Calculated properties

MgSnN₂ in R3m was studied in PBE (remark: without LO-TO splitting), where its highest Γ-point phonon frequency equals 649 1/cm.